With DFT (r2SCAN), we obtain for tetragonal Ba₂O₆SnTi (No. 123) (under uniaxial strain of +1.2% in the [001] direction) (remark: doubtful) a mean electron mass of 0.72 m_e.
Calculations on tetragonal BaN₂ (barium pernitride) (No. 139) with DFT (r2SCAN) yield a density of states within about 0.2 eV of the Fermi level of 0.566 states/eV per atom and a mean Fermi velocity of 5.310 10⁵ m/s.
With DFT-PBEsol, we obtain for In3ScO6 (R3) (-2.25% biaxial strain in the (0001) plane, other dimensions held) a mean distance to the nearest neighbour of 2.068 Å, a shortest distance from O to its first shell of neighbours of 2.032 Å and a longest distance from O to its first shell of neighbours of 2.242 Å.
With DFT-PBEsol, we obtain for PbSiGe2 (R3m) (-2% uniaxial strain along [1-100]) a volume of 25.8 Å³/atom.